{"compound": "bare W(110)", "system": "Cl atom (bonded to 3 W of the surface; one of 3 alike) of the adsorbed product of the step TiCl2* → TiCl* + Cl* (earlier: TiCl4 dissociates at its bond to Cl, then the fragment gives Cl to the face), coverage 0.88 per nm²", "method": "r²SCAN ΔSCF on r²SCAN+rVV10 geometries", "remark": "its lab check passed, but had no case like this; the product may have lower forms", "core-level Cl 2p3/2 binding energy (from the Fermi level, calibrated to one measured line) [eV]": 199.59}
{"compound": "Ru(0001)-p(2×2)-O (θ = 1/4, hcp sites)", "system": "Cl atom (bonded to W; one of 2 alike) of intact adsorbed WOCl4, θ = 0.99 nm⁻²", "method": "PBEsol ΔSCF on r²SCAN+rVV10 geometries", "remark": "its lab check passed, but had no case like this; at best metastable, as a reacted form is lower", "core-level Cl 2p3/2 binding energy (from the Fermi level, calibrated to one measured line) [eV]": 198.04}
{"compound": "OH-terminated amorphous HfO2 (6.7 OH nm⁻²)", "system": "Cl atom (bonded to Ga, and to Hf of the surface) of intact adsorbed GaCl3, θ = 0.84 nm⁻²", "method": "HSE06 ΔSCF on r²SCAN+rVV10 geometries", "remark": "its lab check passed, but had no case like this; one small patch, and a learned potential made the glass; a bond of the surface opens", "core-level Cl 2p3/2 binding energy (from the vacuum level of the adsorbate-free surface, calibrated to one measured line) [eV]": 203.70}
{"compound": "β-Si3N4(0001) surface with 6.0 OH and 6.0 NH groups per nm²", "system": "Cl atom (bonded to Al; accepting an H bond from N, accepting 2 H bonds from O) of intact adsorbed AlMe2Cl, θ = 0.67 nm⁻²", "method": "HSE06 ΔSCF on r²SCAN+rVV10 geometries", "remark": "its lab check passed, but had no case like this; the surface is metastable, as it has a lower form; a bond of the surface opens", "core-level Cl 2p3/2 binding energy (from the vacuum level of the adsorbate-free surface, calibrated to one measured line) [eV]": 203.77}